First-principles data

When SrAl2Se4 (space group P4/nbm) is calculated with DFT (r2SCAN), the compression modulus is 34 GPa.
When MoW4Ta2 (space group R-3m, no. 166) is calculated with DFT (PBEsol), the compression modulus is 284 GPa.
When InLuSe2 (space group Amm2, no. 38) is calculated with DFT (PBEsol), the compression modulus is 63 GPa.
When IrAgK2H6 (space group P-3m1, no. 164) is calculated with rev-vdW-DF2, the compression modulus is 23 GPa.